At the PBEsol ΔSCF on r²SCAN+rVV10 geometries level, a C atom (in C2H5; bonded to 2 H and C, and to Al of the surface) of reacted GaEt3 (split into C4H10Ga (on Al) and C2H5 (on Al)) on bare Al(111) (coverage 0.91 per nm²) (remark: its lab check passed, but had no case like this; other products may be lower) shows a binding energy of the C 1s photoemission line (zero at the Fermi level, calibrated using one measured line) of 283.31 eV. At the r²SCAN with semicore states level, a Zn atom (bonded to 6 O at 1.96 to 2.47 Å) in a-GaZnO (Ga:Zn = 2:1) (pristine structure from quench run 5) (remark: such values missed their lab check; a learned potential made the glass) shows a nuclear quadrupole coupling constant C_Q of ⁶⁷Zn of -22.8 MHz.